Computed values

Q: What does LDA give for perovskite BaTiO3 with 5 Hf for Ti in 8 formula units (one quasi-random cell, stress-free, space group Pm, pseudocubic axes a ≤ b ≤ c, single domain at 0 K and fixed strain) (remark: not checked against measurements; the cell is polar, so this may be a frozen ferroelectric's response)?
A: The dielectric constant along a between fields of ±1 MV/cm is 65.7, the dielectric polarisation induced along a by a 1 MV cm⁻¹ field is 5.73 μC/cm² and the Wst (1 MV/cm, E ∥ a) is 2.84 J/cm³.